Relaxed structures from a DFT study of Y on Al's site next to Y on Al's site in Al2O3 (R-3c)

They can include metastable forms, forms that only their symmetry keeps from distorting, and reference structures, such as a clean host or a free molecule. Many lattices were held, and may come from another functional. Learned potentials proposed many of the starting structures, and made any amorphous part.

A supercell with the defect (74 Al, 114 O and 2 Y atoms, charge -1, net moment 1 μB), relaxed in HSE06:
190
Lattice="4.7596 10.9917 -4.3321 7.1393 -9.6178 -4.3321 -11.8989 -1.374 -4.3321" pbc="T T T"
Al -0.004 0 -11.068
Al -0.01 -2.74 -10.567
Al -2.383 1.369 -10.593
Al 2.369 1.37 -10.584
O -0.916 -4.133 -9.757
O -3.1 -2.857 -9.751
O -0.733 -1.247 -9.751
O -3.313 -0.001 -9.77
O 1.457 0 -9.751
O 6.217 -0.003 -9.763
O -0.718 1.28 -9.786
O -3.109 2.867 -9.779
O -0.926 4.122 -9.763
O -3.118 5.373 -9.755
O -3.109 -5.372 -9.744
O 1.647 -2.855 -9.746
O 4.03 -1.258 -9.75
O 4.018 1.259 -9.74
O 1.648 2.85 -9.749
Al -4.748 -5.487 -8.894
Al -0.005 -5.486 -8.903
Al -2.387 -1.367 -8.855
Al 2.378 -1.371 -8.901
Al 7.14 -1.371 -8.901
Al 4.738 2.743 -8.887
Al -4.765 2.761 -8.932
Al -0.007 2.75 -8.923
Al -2.41 6.856 -8.906
Al -4.763 -8.235 -8.422
Al -2.369 -4.107 -8.42
Al 2.393 -4.122 -8.431
Al -4.767 0.012 -8.437
Al -0.004 0.015 -8.431
Al 4.759 0.005 -8.423
Al 9.543 -0.014 -8.401
Al -2.392 4.136 -8.44
Al 2.372 4.094 -8.421
Al -4.769 8.242 -8.411
O -3.925 -1.416 -7.672
O -1.669 -0.01 -7.67
O -4.059 1.559 -7.675
O -3.846 -9.619 -7.59
O -6.415 -8.36 -7.599
O -1.678 -8.354 -7.572
O -4.03 -6.763 -7.572
O 0.669 -6.733 -7.563
O -6.214 -5.503 -7.589
O -1.479 -5.486 -7.565
O 3.311 -5.501 -7.588
O -4.037 -4.249 -7.589
O 0.747 -4.249 -7.587
O 5.494 -4.155 -7.602
O -1.57 -2.665 -7.64
O -6.43 -2.642 -7.596
O 3.123 -2.631 -7.595
O 7.877 -2.624 -7.582
O 0.948 -1.367 -7.594
O 5.693 -1.355 -7.589
O 10.442 -1.386 -7.557
O -6.412 -0.097 -7.58
O 3.123 -0.114 -7.582
O 7.877 -0.104 -7.601
O 0.762 1.496 -7.619
O 5.483 1.483 -7.584
O 10.246 1.487 -7.592
O 3.304 2.74 -7.577
O 8.065 2.739 -7.598
O -6.24 2.764 -7.587
O -1.442 2.783 -7.628
O 0.735 4.01 -7.581
O 5.478 4.01 -7.569
O -4.06 4.055 -7.633
O -6.415 5.607 -7.58
O -1.661 5.606 -7.577
O 3.107 5.581 -7.572
O -3.838 6.88 -7.58
O -6.407 8.126 -7.562
O -1.658 8.124 -7.574
O -4.055 9.723 -7.568
O 0.915 6.843 -7.532
Al -7.134 -6.877 -6.751
Al -4.796 -2.777 -6.769
Al 0.053 -2.765 -6.757
Al -2.418 1.473 -6.799
Al -2.395 -6.868 -6.729
Al 2.316 -6.823 -6.714
Al 4.77 -2.722 -6.747
Al 9.522 -2.745 -6.725
Al -7.157 1.393 -6.74
Al 2.388 1.361 -6.739
Al 7.137 1.372 -6.744
Al -4.763 5.505 -6.742
Al -0.01 5.483 -6.726
Al 4.762 5.488 -6.73
Al -2.418 9.597 -6.737
Al -4.77 -5.496 -6.251
Al -0.029 -5.493 -6.254
Al 4.805 -5.476 -6.271
Al -7.15 -1.363 -6.27
Al 2.393 -1.393 -6.253
Al 7.153 -1.365 -6.252
Al 0.03 2.749 -6.281
Al 4.76 2.749 -6.254
Al -9.522 2.772 -6.255
Al -4.771 2.769 -6.281
Al -2.374 6.876 -6.258
Al 7.14 6.86 -6.259
Al 2.324 -9.604 -6.245
Al 2.375 6.842 -6.246
Y -2.392 -1.293 -5.926
O -3.533 0.419 -5.608
O 4.036 -9.717 -5.469
O 3.848 -6.89 -5.463
O 6.392 0.121 -5.45
O -0.83 1.347 -5.526
O -3.092 2.816 -5.548
O 1.613 -8.135 -5.358
O 6.42 -8.136 -5.431
O -0.935 -6.875 -5.404
O -3.12 -5.65 -5.399
O 1.642 -5.623 -5.41
O 6.437 -5.592 -5.382
O -5.574 -4.051 -5.429
O -0.729 -4.017 -5.409
O 4.069 -4.023 -5.419
O -3.458 -3.004 -5.369
O 1.57 -2.836 -5.441
O -8.06 -2.744 -5.411
O 6.23 -2.736 -5.414
O -10.221 -1.494 -5.381
O -5.516 -1.51 -5.424
O -0.373 -1.542 -5.375
O 4.045 -1.491 -5.421
O -7.899 0.116 -5.425
O 1.717 0.119 -5.412
O -10.433 1.378 -5.413
O -5.805 1.447 -5.417
O 3.856 1.381 -5.411
O 1.672 2.643 -5.421
O 6.402 2.643 -5.438
O -7.916 2.663 -5.4
O -5.495 4.246 -5.421
O 4.029 4.233 -5.413
O -0.699 4.255 -5.43
O -3.307 5.533 -5.417
O 1.468 5.493 -5.396
O 6.208 5.494 -5.429
O -0.724 6.769 -5.416
O 4.03 6.752 -5.416
O 1.657 8.349 -5.419
O 6.431 8.335 -5.388
O 3.857 9.568 -5.33
Al 4.767 -8.246 -4.579
Al 2.432 -4.162 -4.577
Al -9.525 0 -4.561
Al -4.955 0.041 -4.595
Al 4.769 -0.002 -4.581
Al 2.386 4.123 -4.565
Al -2.354 4.176 -4.597
Al -2.375 -4.197 -4.542
Al 0.088 -0.012 -4.547
Al 4.778 8.214 -4.54
Al 2.365 -6.897 -4.086
Al -4.785 -2.799 -4.088
Al 0.096 -2.761 -4.075
Al 4.774 -2.76 -4.103
Al -7.199 1.407 -4.086
Al 2.408 1.38 -4.095
Al 0.013 5.506 -4.083
Al 4.754 5.496 -4.088
Y -2.43 1.273 -3.938
O 3.118 -5.411 -3.269
O -1.637 -2.89 -3.279
O -3.985 -1.24 -3.326
O -6.333 -0.05 -3.278
O 0.76 1.265 -3.252
O 3.11 2.868 -3.251
O 0.946 -4.148 -3.241
O 3.148 -2.895 -3.236
O 0.87 -1.318 -3.209
O 3.324 0.002 -3.246
O -4.386 1.262 -3.19
O -1.508 3.076 -3.225
O 0.957 4.145 -3.237
O 3.114 5.395 -3.248
O -1.222 -0.235 -3.088
Al -2.349 -1.444 -2.366
Al 2.45 -1.403 -2.394
Al 0.058 2.764 -2.391
Al 0.064 -0.068 -1.859
